Task: estimate the r²SCAN+U result for TiCr2O5 (C2/c).
Answer: net magnetization 0.00 μ_B/atom